Rb2Gd4Cu4S9 (C2/m)
functional: r²SCAN
occupation n_4p per Rb atom: 6.0
band center ε_4p − E_VBM of occupied Rb states: -10.81 eV
occupation n_5d per Gd atom: 1.9
occupation n_4f per Gd atom: 7.1
band center ε_4f − E_VBM of occupied Gd states: -4.88 eV
occupation n_3d per Cu atom: 9.7

ordered AlSb0.5P0.5 (No. 115)
functional: r²SCAN+rVV10
occupation n_3p per Al atom: 1.8
occupation n_5s per Sb atom: 1.4
band center ε_5s − E_VBM of occupied Sb states: -9.34 eV
occupation n_5p per Sb atom: 3.7
band center ε_5p − E_VBM of occupied Sb states: -2.43 eV
occupation n_3p per P atom: 3.9

EuGdH4 (P4/mmm)
functional: r²SCAN
occupation n_5d per Eu atom: 1.6
EF-referenced center of mass of the occupied Eu 5d partial DOS: -3.46 eV
occupation n_4f per Eu atom: 6.8
EF-referenced center of mass of the occupied Eu 4f partial DOS: -0.37 eV
occupation n_5d per Gd atom: 1.9
EF-referenced center of mass of the occupied Gd 5d partial DOS: -3.29 eV

BaBiFZn (No. 129)
functional: r²SCAN+rVV10
occupation n_6p per Bi atom: 4.6
EF-referenced center of mass of the occupied Bi 6p partial DOS: -2.30 eV
occupation n_2p per F atom: 5.7
EF-referenced center of mass of the occupied F 2p partial DOS: -6.24 eV